Within r²SCAN+rVV10, a neutral Si vacancy defect (Vac_Si) (site 2 of 3) in triclinic Si₆CGe₅ (No. 1) (supercell size: 36 atoms, reference: pure elements) is found to have a defect formation enthalpy ΔHf of 2.80 eV.